Within r2SCAN, NaBeB3O6 [Pna21] is found to have a ΔE(VB1–VB2) of 0.00 eV. Within r2SCAN+rVV10, Rb3ErTm2Te6 [C2/m] is found to have a ΔE(VB1–VB2) of 0.00 eV. orthorhombic Ba₂Ge₅N₈ [No. 31] was studied in r2SCAN, where its ΔE(VB1–VB2) equals 0.00 eV. Within r2SCAN, tetragonal ZnP₄ [No. 92] is found to have a ΔE(VB1–VB2) of 0.00 eV. Within r2SCAN, tetragonal La₂MgO₄ [No. 139] is found to have a ΔE(VB1–VB2) of 0.10 eV. rhombohedral Rb₃CeHo₃Se₈ [No. 166] was studied in r2SCAN+rVV10, where its ΔE(VB1–VB2) equals 0.00 eV. rhombohedral K₄Y₃InS₈ [No. 166] was studied in r2SCAN+rVV10, where its ΔE(VB1–VB2) equals 0.00 eV. Within r2SCAN+rVV10, hexagonal Rb₃AuO [No. 194] is found to have a ΔE(VB1–VB2) of 0.26 eV.